Computed values

MS-PBEl predicts that trigonal Cu<sub>2</sub>ZrP<sub>2</sub> (copper zirconium phosphide) (space group P-3m1, No. 164) has a density of states within about 0.2 eV of the Fermi level of 0.128 states/eV per atom.
GGA-PBEsol predicts that trigonal SrLaPd<sub>2</sub>As<sub>2</sub> (strontium lanthanum palladium arsenide) (space group P-3m1, No. 164) has a density of states within about 0.2 eV of the Fermi level of 0.268 states/eV per atom, a shear modulus (Hill average) of 34.64 GPa, a Young's modulus (Hill average) of 91.38 GPa, an elastic constant C11 of 163.2 GPa, an elastic constant C12 of 102.5 GPa and an elastic constant C13 of 41.03 GPa.
vdW-DF3-opt1 predicts that hexagonal Cu<sub>3</sub>InSb (copper indium antimonide) (space group P-6m2, No. 187) has a density of states within about 0.2 eV of the Fermi level of 0.404 states/eV per atom.
LDA predicts that tetragonal Hf<sub>4</sub>PtAg intermetallic (space group P4/mmm, No. 123) has a density of states within about 0.2 eV of the Fermi level of 0.491 states/eV per atom.
GGA-PBEsol predicts that tetragonal SrCuSn<sub>2</sub>Si (strontium copper tin silicide) (space group I4mm, No. 107) has a density of states within about 0.2 eV of the Fermi level of 0.227 states/eV per atom, a shear modulus (Hill average) of 29.91 GPa, a Young's modulus (Hill average) of 77.90 GPa, an elastic constant C11 of 90.29 GPa, an elastic constant C12 of 58.87 GPa and an elastic constant C13 of 46.16 GPa.
WC gives tetragonal Cr<sub>4</sub>Ru intermetallic (space group I4/m, No. 87) (+2% biaxial strain in the (001) plane) a density of states within about 0.2 eV of the Fermi level of 1.195 states/eV per atom.
LDA gives tetragonal Sr<sub>2</sub>SiAl<sub>7</sub> (space group P-4m2, No. 115) a density of states within about 0.2 eV of the Fermi level of 0.306 states/eV per atom.
TM predicts that orthorhombic YCu<sub>4</sub>Ga intermetallic (space group Cmmm, No. 65) has a density of states within about 0.2 eV of the Fermi level of 0.483 states/eV per atom.
r²SCAN gives orthorhombic WVSiGe (space group Pmm2, No. 25) a density of states within about 0.2 eV of the Fermi level of 0.596 states/eV per atom.
LDA (VWN)+SOC gives cubic NbRh<sub>2</sub> intermetallic (space group Fd-3m, No. 227) a density of states within about 0.2 eV of the Fermi level of 1.438 states/eV per atom.
rVV10 gives hexagonal cobalt diboride (space group P6<sub>3</sub>/mmc, No. 194) (on the lattice of RuB2) a density of states within about 0.2 eV of the Fermi level of 0.799 states/eV per atom.
HSE gives cubic HfAuCuAl intermetallic (space group F-43m, No. 216) (on the lattice of HfIrCuAl) a density of states within about 0.2 eV of the Fermi level of 0.262 states/eV per atom and a mean Fermi velocity of 8.602 10⁵ m/s.
r²SCAN predicts that tetragonal MgHfSb (magnesium hafnium antimonide) (space group P4/nmm, No. 129) has a density of states within about 0.2 eV of the Fermi level of 0.295 states/eV per atom, a Drude plasma energy (mean over directions) of 3.172 eV, a Drude plasma energy (in the basal plane) of 3.816 eV, a Drude plasma energy (along c) of 1.025 eV, a resistivity times mean free path, ρλ (mean over directions) of 30.96 10⁻¹⁶ Ω m² and a resistivity times mean free path, ρλ (in the basal plane) of 21.45 10⁻¹⁶ Ω m².
LDA predicts that tetragonal CoIrAg intermetallic (space group I4mm, No. 107) (on the lattice of CoNiAg) has a density of states within about 0.2 eV of the Fermi level of 1.203 states/eV per atom, a mean Fermi velocity of 2.652 10⁵ m/s, a spin polarisation near the Fermi level of 10.88 % and a largest spin moment on one atom of 0.447 μB.
r²SCAN predicts that tetragonal LaTiNiAs<sub>2</sub> (lanthanum titanium nickel arsenide) (space group I-4m2, No. 119) has a density of states within about 0.2 eV of the Fermi level of 0.955 states/eV per atom.
HSE gives orthorhombic Cu<sub>5</sub>Al<sub>3</sub> intermetallic (space group Cmmm, No. 65) a density of states within about 0.2 eV of the Fermi level of 0.133 states/eV per atom.